DFT results

wurtzite zinc selenide [P63mc, No. 186], -0.8% uniaxial strain along [0001] by Stillinger-Weber (force field) -> elastic strain energy 0.350 meV per atom, σ (uniaxial, tension positive) -0.612 GPa
Fe2CoPdNi4 [C2/m], -1.5% uniaxial strain along [010] by EAM (force field) -> elastic strain energy 0.644 meV per atom, σ (uniaxial, tension positive) -1.101 GPa
CdZnS2 [P3m1, No. 156], -0.75% uniaxial strain along [1-100] by Stillinger-Weber (force field) -> elastic strain energy 0.433 meV per atom, σ (uniaxial, tension positive) -0.831 GPa
Ge3Si3N8 [R-3m], +0.5% biaxial strain in the (0001) plane by SevenNet-0 (machine-learned potential) -> elastic strain energy 0.982 meV per atom, average of the two in-plane principal stresses (tension taken as positive) 3.212 GPa
MoWO6 [Amm2], -0.8% biaxial strain in the (001) plane by LDA (remark: doubtful: it includes the strain energy of another functional's geometry) -> elastic strain energy 0.090 meV per atom
GaAl2Sb3 [Imm2, No. 44], -1% uniaxial strain along [010] by MACE-MPA-0 (machine-learned potential) -> elastic strain energy 0.659 meV per atom, σ (uniaxial, tension positive) -0.705 GPa
h-boron nitride, -2.25% biaxial strain in the (0001) plane, other dimensions held by rev-vdW-DF2 -> elastic strain energy 32.75 meV per atom, average of the two in-plane principal stresses (tension taken as positive) -27.18 GPa
SnSi3C4 [P-43m, No. 215], -2.4% uniaxial strain along [111] by GFN1-xTB (tight binding) -> elastic strain energy 7.681 meV per atom, σ (uniaxial, tension positive) -8.813 GPa
Na3BiO4 [Cmmm], -0.8% biaxial strain in the (001) plane by PET-OMat-S (machine-learned potential) -> elastic strain energy 0.696 meV per atom, average of the two in-plane principal stresses (tension taken as positive) -1.006 GPa
In2GaAlO6 [P-6m2, No. 187], +1% biaxial strain in the (0001) plane by PBE -> elastic strain energy 1.881 meV per atom, average of the two in-plane principal stresses (tension taken as positive) 2.774 GPa
BiSbTe3, atomically thin sheet, +1.5% biaxial strain in its plane by r²SCAN+D4 -> elastic strain energy 3.382 meV per atom, mean in-plane 2D stress (positive = tensile) 1.122 N/m
InAlS3 [Cm, No. 8], -1% uniaxial strain along [010] by PBE+D3(BJ) -> elastic strain energy 0.611 meV per atom, σ (uniaxial, tension positive) -0.894 GPa